Calculated properties

1. InRh$_{4}$ZrMg$_{2}$ (space group P4/mmm): rVV10 ΔE$_{f}$ -0.69 eV per atom
2. NiC$_{2}$N$_{2}$SeS (space group Cm), uniaxially strained by +1.5% along [010]: HISS magnetization M 0.29 μB per atom
3. CaMg$_{3}$ (space group Fm$\bar{3}$m): r²SCAN polycrystalline shear modulus in the Voigt-Reuss-Hill approximation 19.14 GPa, Young's modulus (Voigt–Reuss–Hill average) 47.98 GPa, single-crystal elastic constant C11 44.06 GPa, single-crystal elastic constant C12 26.63 GPa, single-crystal elastic constant C44 32.18 GPa, Poisson's ratio (Voigt–Reuss–Hill average) 0.254
4. Ca2IrSi (space group Amm2): PBEsol bulk resistivity at room temperature 33.7 μΩ-cm
5. ZrCuGa (space group F-43m): PET-OMat-S (machine-learned potential) (remark: without LO-TO splitting) ω$_{max}$(Γ) 233 cm⁻¹
6. Al$_{3}$GaPAs$_{3}$ (space group Cm): SCAN+rVV10 ΔE$_{f}$ -0.55 eV per atom
7. Mg$_{2}$AsH (space group R$\bar{3}$m): PBEsol+D3 computed smallest valence-to-conduction band gap at the same k-point 2.085 eV
8. Cd$_{2}$MgSe$_{3}$ (space group Cmc2$_{1}$), under biaxial strain of +2% in the (001) plane, other dimensions fixed: r²SCAN lowest ω$_{opt}$(Γ) (< 0 if imaginary) 41.80 cm⁻¹